DFT results

At the r²SCAN+rVV10 level, AgBSe2 (space group Cm) shows a hole mass 23° off the ab-plane normal of 0.20 mₑ, a hole effective mass along a direction 3° from [10−1] of 0.93 mₑ and a m*h,b of 4.2 mₑ. According to DFT-r2SCAN, BaH2TeO2F4 (space group Pmn21) has an a-axis hole effective mass of 9.5 mₑ and a m*h,∥c of 30 mₑ.